Computed values

We ran DFT-PBEsol on the (100) surface of HfWNi₄ (space group C2/m, monoclinic) (7.8 Å slab) and found that its average nearest-neighbor distance ⟨dNN⟩ is 2.501 Å, its slab thickness between the outermost nuclei is 6.372 Å and its minimum interatomic distance is 2.441 Å.
We ran DFT-PBEsol on the (101̄0) surface of cadmoselite (CdSe) (18.7 Å slab) and found that its average nearest-neighbor distance ⟨dNN⟩ is 2.601 Å, its slab thickness between the outermost nuclei is 16.61 Å and its minimum interatomic distance is 2.516 Å.
We ran DFT-PBEsol on the (112̄0) surface of AlB₂P₂As (space group P3m1, trigonal) (5.0 Å slab) and found that its average nearest-neighbor distance ⟨dNN⟩ is 2.039 Å, its slab thickness between the outermost nuclei is 4.418 Å and its minimum interatomic distance is 1.936 Å.
We ran DFT-PBEsol on the (101̄1) surface of PtCu₄ (space group R3̄m, rhombohedral) (6.8 Å slab) and found that its average nearest-neighbor distance ⟨dNN⟩ is 2.462 Å, its slab thickness between the outermost nuclei is 5.942 Å and its minimum interatomic distance is 2.428 Å.
We ran DFT-PBEsol on the (100) surface of TiSe (space group Pnma) (6.4 Å film) and found that its average nearest-neighbor distance ⟨dNN⟩ is 2.485 Å, its slab thickness between the outermost nuclei is 6.660 Å and its minimum interatomic distance is 2.446 Å.
When the (010) surface of Si₅C₂Ge₃ (space group Cm, monoclinic) (5.3 Å slab) is calculated with DFT-PBEsol, the average nearest-neighbor distance ⟨dNN⟩ is 2.079 Å and the minimum interatomic distance is 1.805 Å.
When the (100) surface of LaAuSb₂ (space group P4/nmm, tetragonal) (6.6 Å slab) is calculated with DFT (LDA), the average nearest-neighbor distance ⟨dNN⟩ is 2.912 Å, the slab thickness between the outermost nuclei is 5.141 Å and the minimum interatomic distance is 2.695 Å.
We ran DFT-PBEsol on the (110) surface of TiNbRu₂ (space group Fm3̄m, cubic) (8.7 Å slab) and found that its average nearest-neighbor distance ⟨dNN⟩ is 2.595 Å, its slab thickness between the outermost nuclei is 6.709 Å and its minimum interatomic distance is 2.498 Å.